DFT results

Q: What does r²SCAN give for cubic SmFe4P12 (space group Im-3)?
A: The bulk modulus K is 166 GPa.

Q: What does r²SCAN+U give for orthorhombic Zn3MnO4 (space group Pmn21)?
A: The bulk modulus K is 142 GPa.

Q: What does r²SCAN give for FeCu4Zn5 (space group P4/mmm)?
A: The bulk modulus K is 135 GPa.

Task: estimate the r²SCAN result for cubic AuZnSb (space group F-43m).
Answer: bulk modulus K 88 GPa

Task: estimate the r²SCAN+U result for rhombohedral NiRhF6 (space group R-3).
Answer: bulk modulus K 45 GPa

Task: estimate the r²SCAN result for hexagonal Cs2NaC6N9 (space group P63/m).
Answer: bulk modulus K 16 GPa

Task: estimate the r²SCAN result for cubic LiRuGa2 (space group Fm-3m).
Answer: bulk modulus K 132 GPa

Task: estimate the r²SCAN+rVV10 result for monoclinic La4GePS2 (space group P2/m).
Answer: bulk modulus K 75 GPa

Task: estimate the r²SCAN result for rhombohedral Y6RuO12 (space group R-3).
Answer: bulk modulus K 153 GPa

Q: What does r²SCAN+rVV10 give for cubic BaRh4Bi12 (space group Im-3)?
A: The bulk modulus K is 80 GPa.

Task: estimate the r²SCAN result for rhombohedral Sc4IrCu2Al (space group R-3m).
Answer: bulk modulus K 106 GPa

Task: estimate the r²SCAN result for tetragonal MnAu3 (space group I4/mmm).
Answer: bulk modulus K 139 GPa

Q: What does r²SCAN give for tetragonal TiAuGa2 (space group P4/mmm)?
A: The bulk modulus K is 131 GPa.

Task: estimate the r²SCAN result for monoclinic Ba2Ta2O7 (space group C2/m).
Answer: bulk modulus K 54 GPa

Q: What does r²SCAN give for Ca3P4O13 (space group C2/c)?
A: The bulk modulus K is 73 GPa.

Q: What does r²SCAN+rVV10 give for C2H7N4O5PZn (space group P21/c)?
A: The bulk modulus K is 38 GPa.

Q: What does r²SCAN+U give for Sr2YCu2MnO7 (space group Ima2)?
A: The bulk modulus K is 127 GPa.

Task: estimate the r²SCAN result for monoclinic Mg4PtSn (space group C2/c).
Answer: bulk modulus K 39 GPa

Task: estimate the r²SCAN result for LaZn12 (space group I4/mmm).
Answer: bulk modulus K 89 GPa

Q: What does r²SCAN give for alpha-DyAl3?
A: The bulk modulus K is 81 GPa.

Q: What does r²SCAN give for rhombohedral LaRuIr2Al4 (space group R-3m)?
A: The bulk modulus K is 131 GPa.

Task: estimate the r²SCAN result for YMg3In2 (space group C2/m).
Answer: bulk modulus K 50 GPa

Q: What does r²SCAN+U give for β-Ni2P2O7?
A: The bulk modulus K is 150 GPa.

Task: estimate the r²SCAN result for Sr2Nb2O7 (space group Cmcm).
Answer: bulk modulus K 131 GPa

Q: What does r²SCAN give for hexagonal YbHg2 (space group P6/mmm)?
A: The bulk modulus K is 54 GPa.

Q: What does r²SCAN give for Sc3Ru2Sn (space group P4/mmm)?
A: The bulk modulus K is 120 GPa.

Q: What does r²SCAN give for V3Mo3B4 (space group Amm2)?
A: The bulk modulus K is 298 GPa.

Q: What does r²SCAN+rVV10 give for La4RhSe2S (space group P2/m)?
A: The bulk modulus K is 70 GPa.

Task: estimate the r²SCAN+rVV10 result for Sr3Au2As4 (space group C2/m).
Answer: bulk modulus K 57 GPa

Q: What does r²SCAN give for MgPdAuIn (space group F-43m)?
A: The bulk modulus K is 114 GPa.

Task: estimate the r²SCAN result for tetragonal BaPd4Ga4 (space group I4/m).
Answer: bulk modulus K 96 GPa

Task: estimate the r²SCAN result for monoclinic Na2CuRhO4 (space group P2/m).
Answer: bulk modulus K 129 GPa